Hf6CN5 [C2/m, No. 12]; r2SCAN; main component V_zz of the EFG tensor at C: -0.08 ×10²¹ V/m²; η_Q(C): 0.19
TaCuGaAl [Pmmm]; r2SCAN; main component V_zz of the EFG tensor at Al: 3.21 ×10²¹ V/m²; η_Q(Al): 0.47; Al quadrupolar coupling magnitude: 11.4 MHz; Al NQR frequency ν_NQR (highest line): 3.28 MHz